monoclinic VCl3·6H2O in #14 | r2SCAN+U+rVV10 | elastic stiffness constant C44: 7.0 GPa | elastic stiffness constant C55: 7.5 GPa | elastic stiffness constant C66: 14.2 GPa | elastic stiffness constant C15: 1.5 GPa | elastic stiffness constant C25: 0.1 GPa | elastic stiffness constant C35: -2.3 GPa
triclinic CaAgF6 in #2 | r2SCAN meta-GGA | elastic stiffness constant C45: 1.5 GPa | elastic stiffness constant C46: -1.4 GPa | elastic stiffness constant C56: -9.7 GPa